Simulation summary

Within DFT (r2SCAN), AgAl(SO4)2 (No. 12) is found to have a cell volume per atom of 12.1 A^3/atom.
Within r2SCAN+U+rVV10, K2Mn3Br8 (R-3m) is found to have a ρ of 3.62 g/cc and a formation energy with respect to competing phases of 35 meV per atom.
Within r2SCAN+rVV10, PbLuO2F (No. 62) is found to have a cell volume per atom of 15.9 A^3/atom.
Within DFT (r2SCAN), CaMnSi (No. 139) is found to have a formation energy of -0.42 eV/atom.